Calculated properties

bare m-HfO2(001) surface, ordered monolayer of the phosphonic acid C6H2F5O3P (R-PO(OH)2 → RPO3H* + H*, R = pentafluorophenyl, H* on a surface anion), coverage 2.53 molecules nm⁻², 2 per surface cell by optB88-vdW on rev-vdW-DF2 geometries (remark: not checked against measurements; the surface may rebuild to a lower form; protons moved, so the layer isn't quite the equation's product; includes a rearrangement of the surface) => energy of reaction per attached molecule starting from the unfunctionalised substrate and the gas (negative if downhill) -4.40 eV
α-cristobalite SiO2(101) with 4.9 single silanols per nm², band of the C-O stretch of CO bonded to Ru (the lower in wavenumber of 2 such; one mode per cell) at the reacting site before the step O-Ru(C5H5)(CO)2* + H2O → O-Ru(OH)(CO)2* + CpH (earlier: RuCpEt(CO)2 binds at O-H and loses Et as C2H6), 1.6 nm² cell by DFT-PBEsol (remark: such values missed their lab check in r2SCAN+rVV10) => harmonic wavenumber 1995 cm-1